With r²SCAN+rVV10, we obtain for the reaction C=C + HF → C(F)-CH of one molecule with one C=C bond in hydrogenated amorphous carbon (a-C:H, 36 at.% H, C96H54 cell) (at one 1.37 Å bond picked for a low product, with the attacked C bonded to 1 H and 2 C, and the double bond's other C to 3 C at angles of 108° and 127° to the bond, at the transition state) (remark: the glass is a bond-switching model) a Bader charge on the attacked C atom of -0.04 e, a Bader charge of the double bond's other C of -0.16 e, a Bader charge of the molecule-derived F of -0.77 e and a Bader charge on the transferred H atom of 0.36 e.